| Formula | System | Theory | Remark | Thermochemical threshold energy at 0 K [eV] |
|---|---|---|---|---|
| gas-phase dissociative ionization e⁻ + YCl2(OtBu) → YCl2 + OtBu⁺ (rearranged) + 2 e⁻ | - | r²SCAN-D4//ωB97X-D3(BJ) | not checked against measurements | 10.92 |
| gas-phase dissociative electron attachment e⁻ + YCl2(NEt2) → YCl(NEt2) + Cl⁻ | - | B2GP-PLYP-D3(BJ)//ωB97X-D3(BJ) | not checked against measurements | 1.89 |
| polar dissociation of an isolated Nb(NH2)5 molecule to Nb(NH2)4⁺ and NH2⁻ by electron impact | - | CCSD(T)//ωB97X-D3(BJ) | not checked against measurements | 7.78 |
| gas-phase dissociative electron attachment e⁻ + Co(CO)2(NO)(PMe3) → Co(CO)2(PMe3) + NO⁻ | - | B2GP-PLYP-D3(BJ)//ωB97X-D3(BJ) | not checked against measurements; spin-contaminated | 2.12 |
| gas-phase EI fragmentation pathway Mn(NH2)(CO)3 + e⁻ → [Mn(NH2)(CO)2]⁺ + CO + 2e⁻ | - | PBE0-D3(BJ)//ωB97X-D3(BJ) | not checked against measurements | 7.70 |
| gas-phase dissociative ionization e⁻ + AlCl2(OSiMe3) → AlCl(OSiMe3) + Cl⁺ + 2 e⁻ | - | CCSD(T)//ωB97X-D3(BJ) | not checked against measurements | 17.95 |
| gas-phase dissociative electron attachment e⁻ + Sc(NH2)(NEtMe)2 → Sc(NH2)(NEtMe)⁻ + NEtMe | - | PBE0-D3(BJ)//ωB97X-D3(BJ) | not checked against measurements | 3.07 |
| gas-phase dissociative ionization e⁻ + MgCpPh → MgCp⁺ + Ph + 2 e⁻ | - | B2GP-PLYP-D3(BJ)//ωB97X-D3(BJ) | not checked against measurements | 9.78 |
| e⁻ + Ni(OH)(hexafluoroacetylacetonate) → Ni(OH) + rearranged hexafluoroacetylacetonate⁺ + 2 e⁻ in the gas phase | hfac: hexafluoroacetylacetonato | B2GP-PLYP-D3(BJ)//ωB97X-D3(BJ) | not checked against measurements; spin-contaminated; an electronic state is unsure | 14.91 |
| gas-phase dissociative ionization e⁻ + SiMe2(NHtBu) → SiMe(NHtBu) + CH3⁺ + 2 e⁻ | - | CCSD(T)//ωB97X-D3(BJ) | not checked against measurements | 11.77 |
| C3H5⁺ channel of electron-impact ionization of gaseous Ti(allyl)Cl3, e⁻ + Ti(allyl)Cl3 → TiCl3 + C3H5⁺ + 2 e⁻ | - | CCSD(T)//ωB97X-D3(BJ) | not checked against measurements; some of this molecule's thresholds have a large triples correction | 10.12 |
| the gas-phase dissociative ionization e⁻ + ScCl3(NMe3) → ScCl3⁺ + NMe3 + 2 e⁻ | - | ωB97M-V//ωB97X-D3(BJ) | not checked against measurements | 12.77 |